DFT results

KO₁₂Th₂V₃ [C2/c, #15] was studied in r2SCAN, where its mean electron mass equals 15.00 m_e.
LaPtSn₂ [Immm, #71] was studied in r2SCAN, where its electrons per atom (filled shells, La 5d) equals 2.2, its band centre from the Fermi level (filled shells, La 5d) equals -2.53 eV, its electrons per atom (filled shells, La 4f) equals 0.2, its band centre from the Fermi level (filled shells, La 4f) equals -1.77 eV, its electrons per atom (filled shells, Pt 5d) equals 9.0 and its band centre from the Fermi level (filled shells, Pt 5d) equals -3.77 eV.
C₁₂H₈Br₂N₂O₂Ru [Pc, #7] was studied in r2SCAN+rVV10 shifted to the HSE06 gap, where its refractive index at 589 nm (at 4° from c) equals 1.90, its refractive index at 589 nm (nearly perpendicular to the bc plane) equals 2.01 and its refractive index at 589 nm (along b) equals 2.06.
C₁₄H₈AgN₅ [C2/c, #15] was studied in r2SCAN+rVV10, where its shear modulus equals 8.6 GPa, its Young's modulus equals 22.8 GPa, its Poisson ratio equals 0.33, its density equals 1.98 g/cm³, its hydrostatic bulk modulus equals 15.1 GPa and its universal anisotropy index equals 7.5.
Within r2SCAN shifted to the HSE06 gap, Li₃Np₂PuSe₆ [C2/m, #12] is found to have a calculated onset above band gap of 0.38 eV, an onset of direct absorption at 10 per μm of 1.80 eV, a direct absorption at 589 nm of 15 per μm and an efficiency of an ideal solar cell 0.5 μm thick by direct absorption of 21.8 %.
Experimentally, H3LaO3 (P63/m) has a formation enthalpy of -1410 kJ/mol (298.15 K). Within r2SCAN, hexagonal H₃LaO₃ is found to have an energy of formation of -2.09 eV/atom.
Pd7AuSe2 [I4/mmm] was studied in r2SCAN, where its absorption of a small sphere in water (400 to 700 nm) equals 18 μm²/μm³ and its absorption of a small sphere in water (700 to 1350 nm) equals 5.6 μm²/μm³.
Within r2SCAN, Ag₆AuMg₅ [Immm, #71] is found to have a nearest neighbours (Mg–Ag) of 2.79 Å and a nearest neighbours (Ag–Au) of 2.89 Å.
Within r2SCAN, Ag₂NiSe₆Ti₂ [P3̄1m, #162] is found to have a largest spin moment within a sphere of 1.26 μB.
CoLi₂O₄Rb₂ [P1̄, #2] was studied in r2SCAN+U, where its net moment equals 0.00 μB/atom.
Within r2SCAN, Sc5Co2PdIn2 [P4/mbm] is found to have a volume of 19.2 Å³/atom.
Ag₂GaZn₂ [P4/mbm, #127] was studied in r2SCAN, where its electrons per atom (filled shells, Ag 4d) equals 9.8, its band centre from the Fermi level (filled shells, Ag 4d) equals -5.39 eV, its electrons per atom (filled shells, Zn 3d) equals 10, its band centre from the Fermi level (filled shells, Zn 3d) equals -7.74 eV, its electrons per atom (filled shells, Ga 4s) equals 1.5 and its band centre from the Fermi level (filled shells, Ga 4s) equals -5.52 eV.
Within r2SCAN, FeNi₂Ti [P4/mmm, #123] is found to have a unscreened plasma energy of free electrons of 3.76 eV, a least unscreened plasma energy over polarisations of 3.69 eV, a lowest plasmon of 13.38 eV, a sunlight absorbed by an opaque piece of 39 %, a daylight through a 10 nm film of 11 % and a width of hyperbolic range of 0.00 eV.
In the lab, Cu3S3Sb (skinnerite, monoclinic, P21/c) shows a density of 5.07 g/cm³ (single crystal). Cu₃S₃Sb [P2₁2₁2₁, #19] was studied in r2SCAN, where its shear modulus equals 17.0 GPa, its Young's modulus equals 45.5 GPa, its Poisson ratio equals 0.34, its density equals 5.06 g/cm³, its hydrostatic bulk modulus equals 43.5 GPa and its universal anisotropy index equals 1.3.
Within r2SCAN, Ta2Ru3Zn [P4/mmm] is found to have a reflectance (450 nm) of 54 %, a reflectance (550 nm) of 55 %, a reflectance (633 nm) of 56 % and a reflectance (650 nm) of 56 %.
Within r2SCAN, Mg₃Rh₂Sr [P6/mmm, #191] is found to have a permittivity at 633 nm (ε1) of -2.4 and a permittivity at 633 nm (ε2) of 14.